Calculated properties

crystal; symmetry; theory; remark; energy of mixing ΔE_mix (reference states: MgZrIrIn and MgHfIrIn, both in space group F-43m) [meV per atom]
Mg₃HfZr₂Ir₃In₃; No. 44; B3PW91; doubtful: it includes the strain energy of another functional's geometry; -0.492